DFT results

Crystal & Space group & Case & Theory & Remark & Energy barrier for dissociating gaseous CO2 on the surface (r²SCAN) [eV] \\
\hline
LiCu3 & Pmmn & (001) surface & r2SCAN & on (001), with the saddle 0.09 eV below the gas & 0.00 \\